Calculated properties

When Mg2MnIr5B2 (P4/mbm, no. 127) is calculated with r2SCAN (remark: not the ground state), the lattice constant a is 9.414 Å and the lattice constant c is 2.920 Å.